{"compound": "4H-CSi", "space_group": "No. 186", "system": "substitutional N impurity at the C site next to a Si monovacancy, 4H polytype, charge -2, spin 1/2, on the hexagonal site of C and the quasi-cubic site of Si, about C1 symmetry, nucleus: C with 4 Si at 1.88 to 1.90 Å, 2.92 Å from the atom with the most spin", "method": "hybrid DFT (HSE06)", "smallest-magnitude principal component of the carbon-13 HFC tensor [MHz]": 14.6, "middle principal component of the carbon-13 HFC tensor (ordered by magnitude) [MHz]": 14.7, "largest-magnitude principal component of the carbon-13 HFC tensor [MHz]": 26.7, "core polarisation term of the ¹³C isotropic HFCC [MHz]": -3.84}